First-principles data

Crystal	Space group	Case	Method	Remark	Result
molybdenum	Im-3m, no. 229	substitutional Mn on the Mo site at the 1/2⟨111⟩ edge dislocation, b = 1/2⟨111⟩, ξ ∥ ⟨112⟩, (110) glide plane, defect repeated periodically every 7.7 Å along the line	PBEsol	-	dNN(Mn) at the dislocation core 2.37 Å; Loewdin partial charge of the manganese atom at the dislocation core 0.29 e; core-centre distance of the minimum-energy site 0.8 Å; excess Voronoi volume of its most stable site in the clean dislocation core -3.3 %
the gas-phase dissociative ionization e⁻ + SnMe3(NH2) → SnMe3⁺ + NH2 + 2 e⁻	-	-	PBE0-D3(BJ)//ωB97X-D3(BJ)	not checked against measurements	thermochemical onset at 0 K 9.48 eV
Ta(110) with one Ta atom 2.2 Å below the surface replaced by I	-	-	RPBE on rescaled rev-vdW-DF2 geometries	the same calculation in rev-vdW-DF2 missed its lab check on pure metals	I-for-Ta substitutional energy with μ(I) = E(HI, gas) − ½E(H2, gas) and μ(Ta) = E(solid Ta) per atom 3.04 eV; segregation energy E_seg with respect to the same type of site at a depth of 4.6 Å (negative if this site is favoured) 0.60 eV
the gas-phase dissociative electron attachment e⁻ + In(MeCp)Me2 → In(MeCp)Me + CH3⁻	-	-	B2GP-PLYP-D3(BJ)//ωB97X-D3(BJ)	not checked against measurements	thermochemical onset at 0 K 2.48 eV
fluorinated α-Al2O3(0001), with 15.3 F per nm²	-	ligand transfer F* + HCl → Cl* + HF, which hands Cl to a top Al atom (originally bonded to 3 O and 3 F), 1.37 nm² cell	HSE06-D3(BJ)//r²SCAN+rVV10	r2SCAN+rVV10 missed its lab check on barriers; a lower path may exist	forward activation barrier starting from the adsorbed reactant 3.28 eV; transition-state energy relative to the separated reactants 3.11 eV; energy barrier of the back reaction from the adsorbed products 2.27 eV; overall barrier height with desorption, max(Ej − Ei) for state j after state i 3.28 eV
the gas-phase dissociative electron attachment e⁻ + Ge(NH2)2 → Ge(NH2)⁻ + NH2	-	-	CCSD(T)//ωB97X-D3(BJ)	not checked against measurements	thermochemical onset at 0 K 3.38 eV
first transition state in the aqueous cleavage of the Si-Si bond of Si(OH)3-SiH3 (a cluster model of silicon) by HF	-	1 further explicit water, etchant at 1 mol/L, associative path; at this point: Si-F forms and 2 H transfers	ωB97M-V/SMD//B3LYP-D4	-	Si-Si WBO (bond to leaving group) 0.89; partial charge on the central Si from IAO population analysis 1.54 e; q_IAO(leaving Si) 0.30 e; Wiberg index for the partially formed Si-F bond 0.30
SiF/Ti5Si3(0001) with mixed Si/Ti termination	-	-	rev-vdW-DF2	the program warned about an electronic state	nearest surface Ti distance from adsorbate Si 2.46 Å; shortest bond from adsorbate Si to surface Si 2.50 Å; d_F–Si of the adsorbed species 1.63 Å